B2 PdAl (No. 221), Ti-for-Al substitution, site fraction 1/16
functional: r²SCAN+D3(BJ)-ATM
DOS near EF (about ±0.4 eV): 0.391 states/eV per atom

Al1 As1 In1 Sb1 (No. 6), P-for-Sb substitution (next to 1 Al and 3 In), site fraction 1/6
functional: r²SCAN0
computed largest eigenvalue gap in the neighborhood of the Fermi level: 2.058 eV
computed E_gap (HOMO-LUMO): 2.058 eV

Cr1 F6 In1 Sc1 (No. 5), (100) surface plane, 5.8 Å thick film
functional: PBEsol
maximum spin magnetic moment on a single atom: 3.146 μB

Ge1 Mg2 Pt1 Sr1 (No. 107)
functional: PET-MAD-S 1.6 (machine-learned potential)
polycrystalline shear modulus in the Voigt-Reuss-Hill approximation: 28.36 GPa
E_VRH: 73.46 GPa
elastic modulus C11: 96.36 GPa
elastic modulus C12: 29.90 GPa
elastic modulus C13: 47.93 GPa
elastic modulus C33: 96.39 GPa

Cd2 S1 Te1 (No. 31)
functional: Stillinger-Weber (force field)
atomic volume: 29.1 Å³/atom

In3Al3P2As4 (P3m1), neutral As-on-In antisite (site 2 of 3), 48-atom cell
functional: HSE06
computed largest eigenvalue gap in the neighborhood of the Fermi level: 0.722 eV
computed E_gap (HOMO-LUMO): 0.722 eV

Mo1 Rh1 (No. 123), (110) surface plane, 11.5 Å thick film
functional: r²SCAN+SOC
electron work function: 4.47 eV

Cu1 Ga1 Hf4 (No. 124), neutral Cu monovacancy, 24-atom cell, chemical potentials of the pure elements
functional: r2SCAN
defect formation energy: 1.36 eV

Br2 O1 Rb4 (No. 139), (001) surface plane, 8.5 Å thick film
functional: HSE06
computed minimum direct band gap: 1.996 eV

Hf3Zr3C4N2 (P-3m1), neutral Zr vacancy (next to 3 C and 3 N), 36-atom cell
functional: r2SCAN
average outward relaxation of the first-neighbor shell around the defect: 0.145 Å
largest displacement of a host atom: 0.149 Å

Ba4 P1 Pt1, (001) thin film, ~10 Å thick, indexed on the ordered crystal's axes, outermost Pt replaced by Pd
functional: HSEsol
electron work function: 2.35 eV

I6 La1 Na2 Tl1 (No. 146), neutral La antisite on the Na site (site 2 of 2), 30-atom cell, chemical potentials of the pure elements
functional: MACE-MPA-0 (machine-learned potential)
defect formation energy: 0.56 eV

Ga1 Ni1 Pd1 Sc1 (No. 216), neutral Sc antisite on the Pd site, 32-atom supercell
functional: TASK
DOS near EF (about ±0.4 eV): 0.545 states/eV per atom

Ir1 Ni1 Zr1 (No. 74)
functional: mBEEF
remark: doubtful: the cell and its end members may not have kept one structure
E_mix (ref. ZrNi2 and ZrIr2, both Fd-3m): -95.86 meV per atom

Nb2 O8 Sr3 (No. 166)
functional: r2SCAN
strong optical absorption onset E_onset at 10 μm⁻¹: 5.632 eV
R at 589 nm: 10.96 %
589 nm refractive index: 1.990
extinction coefficient k at 589 nm: 0.000
193 nm refractive index: 2.203
extinction coefficient k at 193 nm: 1.106

Ba2 Cu1 O6 W1 (No. 139), neutral O monovacancy (5-fold site), 30-atom supercell
functional: r²SCAN+D3(BJ)
net magnetic moment of the simulation cell (spin only): 1 μB
maximum spin magnetic moment on a single atom: 0.400 μB